{"formula": "GdFe2B2", "sg": "I4/mmm, tetragonal", "case": "neutral iron vacancy, supercell of 25 atoms", "xc": "GGA-PBEsol", "average outward movement of the atoms coordinating the defect site [Å]": 0.051, "maximum change in position of a host atom [Å]": 0.075}
{"formula": "KNaZn3O4", "sg": "Cm, monoclinic", "case": "neutral oxygen vacancy (next to 3 Zn), supercell of 27 atoms", "xc": "r²SCAN", "average outward movement of the atoms coordinating the defect site [Å]": -0.218, "maximum change in position of a host atom [Å]": 0.649}
{"formula": "MgRh2PtB", "sg": "P4/mmm, tetragonal", "case": "neutral rhodium vacancy, supercell of 30 atoms", "xc": "r²SCAN", "average outward movement of the atoms coordinating the defect site [Å]": -0.317, "maximum change in position of a host atom [Å]": 0.317}
{"formula": "InGaAl2O6", "sg": "R-3", "case": "neutral In vacancy, 40-atom cell", "xc": "r²SCAN", "average outward movement of the atoms coordinating the defect site [Å]": 0.077, "maximum change in position of a host atom [Å]": 0.093}